{"compound": "Cs4CdFeF8", "space_group": "Cmmm, No. 65", "method": "MS1", "net magnetic moment μ [μB/atom]": 0.29}
{"compound": "(110)-oriented NbV4Fe5 surface", "space_group": "P4/mmm, No. 123", "system": "7.9 Å film", "method": "DFT (PBEsol)", "net magnetic moment μ [μB/atom]": 0.00}
{"compound": "AgCo2NiF8", "space_group": "Cmmm", "system": "(010) surface, 10.2 Å film", "method": "HSEsol", "remark": "not the ground state", "net magnetic moment μ [μB/atom]": 0.75}
{"compound": "TaFeTe2", "space_group": "P3m1, No. 156", "system": "two-dimensional structure, 2 layers", "method": "HSE06+D3(BJ)", "remark": "doubtful: the cells may be in different spin or electronic states, so their differences needn't come from the stated change", "net magnetic moment μ [μB/atom]": 0.27}
{"compound": "FeTi2O5", "space_group": "Cmcm", "method": "HSE06 hybrid DFT", "net magnetic moment μ [μB/atom]": 0.50}
{"compound": "(100)-oriented Ir2Ni8Zn surface", "space_group": "C2/m, No. 12", "system": "12.2 Å film", "method": "HSE06 hybrid DFT", "net magnetic moment μ [μB/atom]": 0.82}
{"compound": "(110)-oriented TaFe surface", "space_group": "Pm-3m, No. 221", "system": "4.3 Å film", "method": "HISS", "net magnetic moment μ [μB/atom]": 0.49}
{"compound": "(110)-oriented Fe2CoPtB2 surface", "space_group": "Fmm2, No. 42", "system": "5.5 Å film", "method": "HISS", "remark": "doubtful: the run may have ended in a false, metastable or unconverged electronic or spin state", "net magnetic moment μ [μB/atom]": 1.24}
{"compound": "(001)-oriented InNiO3 surface", "space_group": "Pnma, No. 62", "system": "5.1 Å film", "method": "DFT (PBEsol)", "net magnetic moment μ [μB/atom]": 0.20}
{"compound": "(100)-oriented Rh4Ni3Ge surface", "space_group": "I4/mmm, No. 139", "system": "3.8 Å film", "method": "DFT (PBEsol)", "net magnetic moment μ [μB/atom]": 0.61}
{"compound": "MoCu5", "space_group": "R32, No. 155", "method": "DFT-LDA", "net magnetic moment μ [μB/atom]": 0.13}
{"compound": "MnSi2", "system": "(001) film, about 15 Å thick", "method": "PBEsol+SOC", "net magnetic moment μ [μB/atom]": 0.15}